Simulation summary

gas-phase dissociative ionization e⁻ + HfCpF3 → HfCpF2⁺ + F + 2 e⁻ / PBE0-D3(BJ)//ωB97X-D3(BJ) (remark: not checked against measurements) / thermochemical threshold energy at 0 K: 13.31 eV
gas-phase dissociative ionization e⁻ + AlCl2(SMe) → AlCl2⁺ + SMe + 2 e⁻ / r2SCAN-D4//ωB97X-D3(BJ) (remark: not checked against measurements) / thermochemical threshold energy at 0 K: 11.57 eV